| Formula | Symmetry | System | Method | Remark | Result |
|---|---|---|---|---|---|
| Al3Sc | Pm-3m | Al on Sc's site | LAK + defect scattering theory | not checked against measurements | residual resistivity per atomic percent in the dilute limit 12.6 μΩ cm per at.% |
| hafnium monosilicide | Pnma, No. 62 | hafnium-on-silicon antisite (Hf_Si) | RPBE + defect scattering theory | not checked against measurements; only the initial slope, as a whole at.% may add far less; spin-orbit coupling would change it | direction-averaged residual resistivity per atomic percent in the dilute limit 165 μΩ cm per at.% |